## Ag2CdSiSe3Te in Cm
r²SCAN-L results
electron effective mass: 0.11 m_e